Calculated properties

According to HSE06 hybrid DFT, a neutral Al-on-Zn antisite in ZnAl [P4/nmm] (32-atom cell, Al-rich) (remark: doubtful: it includes the strain energy of another functional's geometry) has a ΔEf of 0.12 eV. At the r2SCAN meta-GGA level, the neutral Vac(Sc) defect (8-fold site) in Sc3Si5 [P1] (in the silicon-rich limit, using a cell of 32 atoms) shows a ΔEf of 2.00 eV. According to r2SCAN meta-GGA, the neutral Va(Zr) defect in HfZrV4 [F-43m] (supercell size: 24 atoms, reference: pure elements) has a ΔEf of 3.30 eV. According to SevenNet-l3i5 (machine-learned potential), the neutral Co(Ti) defect in TiCo4Al5 [P4/mmm] (supercell size: 40 atoms, reference: pure elements) has a ΔEf of 0.36 eV. According to HSE06 hybrid DFT, the neutral Ru(Sc) defect in ScNbRuRh [F-43m] (supercell size: 32 atoms, reference: pure elements) (remark: doubtful: it includes the strain energy of another functional's geometry) has a ΔEf of 1.49 eV. At the DFT-LDA level, the neutral Vac(Y) defect (site 3 of 3) in Y4S3O4 [Amm2] (supercell size: 33 atoms, reference: pure elements) (remark: doubtful: it includes the strain energy of another functional's geometry) shows a ΔEf of 11.25 eV. At the MS-PBEl level, the neutral Sb(Pd) defect (site 1 of 4) in Cr2Pd9Sb [P4/mmm] (supercell size: 24 atoms, reference: pure elements) (remark: doubtful: it includes the strain energy of another functional's geometry) shows a ΔEf of 2.11 eV. At the vdW-DF3-opt1 level, the neutral Sn(Si) defect (site 4 of 5) in SnSi4 [Cm] (in the tin-rich limit, using a cell of 30 atoms) (remark: doubtful: it includes the strain energy of another functional's geometry) shows a ΔEf of 0.49 eV. At the DFT (PBEsol) level, a neutral As-on-P antisite in Ga3AlP2As2 [Fmm2] (32-atom cell, from the pure elements) shows a ΔEf of 0.20 eV. At the r2SCAN meta-GGA level, the neutral Zr(Mg) defect in MgZr3O [Pm-3m] (supercell size: 35 atoms, reference: pure elements) shows a ΔEf of -0.55 eV. According to vdW-DF-cx, a neutral C interstitial in Ti2AlSn [P4/mmm] (32-atom cell, from the pure elements) (remark: doubtful: it includes the strain energy of another functional's geometry) has a ΔEf of -0.68 eV. According to r2SCAN meta-GGA, a neutral Bi-on-Sb antisite in Sc2SbBi [R-3m] (28-atom cell, from the pure elements) has a ΔEf of 0.57 eV.